First-principles data

Calculations on a free-standing 2D crystal of tantalum disulphide with LDA (remark: doubtful: it includes the strain energy of another functional's geometry) yield an energy of formation of -1.15 eV/atom.
Calculations on a free-standing 2D crystal of indium(II) telluride with r²SCAN+D4 yield an energy of formation of -0.41 eV/atom.
Calculations on Mo₂SSeTe₂ (P3m1) with PBE (remark: doubtful: it includes the strain energy of another functional's geometry) yield an energy of formation of -0.45 eV/atom.
With PBE+D3, we obtain for Hg₂PbS₂Te₂Zn (P3m1) (superlattice period 1 + 1) (remark: doubtful: it includes the strain energy of another functional's geometry) an energy of formation of -0.30 eV/atom.
With MS2, we obtain for AlGeLa₂Pt₄Si₂ (P4mm) (superlattice period 1 + 1) (remark: doubtful: it includes the strain energy of another functional's geometry) an energy of formation of -1.01 eV/atom.
With PBE, we obtain for InGaPSb (Pmm2) an energy of formation of -0.15 eV/atom.
Calculations on Al₂BiSb (P4̄m2) with r²SCAN+D3(BJ) (remark: doubtful: it includes the strain energy of another functional's geometry) yield an energy of formation of -0.10 eV/atom.
With r²SCAN+rVV10, we obtain for Pd₂PtSnTe₄ (Pm) (superlattice period 1 + 1) (remark: doubtful: it includes the strain energy of another functional's geometry) an energy of formation of -0.25 eV/atom.
With SevenNet-l3i5 (machine-learned potential), we obtain for CoFe₆Mn (Amm2) an energy of formation of -0.05 eV/atom.
With PBE, we obtain for Hf₂O₈SnZr (Cmmm) (superlattice period 2 + 2) an energy of formation of -3.03 eV/atom.
With MACE-MPA-0 (machine-learned potential), we obtain for Ag₂AlGaO₄ (P3̄m1) an energy of formation of -1.73 eV/atom.
With r²SCAN+SOC, we obtain for a free-standing 2D crystal of GePbSe₂Te (remark: doubtful: it includes the strain energy of another functional's geometry) an energy of formation of -0.09 eV/atom.
With PBE+D3, we obtain for As₄In₆NP (Pmm2) (superlattice period 1 + 1) an energy of formation of -0.14 eV/atom.
With rSCAN, we obtain for Co₂Mg₂N (P4/mmm) (remark: not the ground state; doubtful: it includes the strain energy of another functional's geometry) an energy of formation of -0.06 eV/atom.
Calculations on Mo₃W (P4/mmm) with optB88-vdW yield an energy of formation of 0.00 eV/atom.
With PBEsol, we obtain for AlAs₂GaIn₂Sb₂ (Pmm2) (superlattice period 2 + 2) an energy of formation of -0.16 eV/atom.
With SevenNet-0 (machine-learned potential), we obtain for Cd₂MgO₄Zn (Pmma) (superlattice period 2 + 2) an energy of formation of -1.43 eV/atom.
Calculations on SnGe3Se2S2 (Pm) (2 + 2 superlattice) with LDA (remark: doubtful: it includes the strain energy of another functional's geometry) yield an energy of formation of -0.32 eV/atom.
Calculations on CoNiTe₄ (P3̄m1) (superlattice period 1 + 1) with MACE-MPA-0 (machine-learned potential) yield an energy of formation of -0.25 eV/atom.
Calculations on a free-standing 2D crystal of Bi₂SeTe₂ with PBE+D3(BJ) yield an energy of formation of -0.21 eV/atom.
Calculations on Ta2HfNbV2C4 (Pc) (2 + 2 superlattice) with PBE yield an energy of formation of -0.57 eV/atom.
With r2SCAN, we obtain for lead(II) zirconate (P4mm) (remark: doubtful: it includes the strain energy of another functional's geometry) an energy of formation of -2.78 eV/atom.
With MACE-MPA-0 (machine-learned potential), we obtain for Hf₂HgO₆Zn (R3̄) (superlattice period 2 + 2) an energy of formation of -2.56 eV/atom.
Calculations on O₄SnZr (P2₁/c) with PBEsol yield an energy of formation of -2.59 eV/atom.